compound	space group	method	result
rhombohedral K1 N1 O3	#155	SevenNet-0 (machine-learned potential)	lowest zone-centre optic mode frequency (negative when imaginary) -29.42 cm-1
orthorhombic V3 Zn1	#65	hybrid DFT (HSE06)	mean atomic volume 13.3 Å³/atom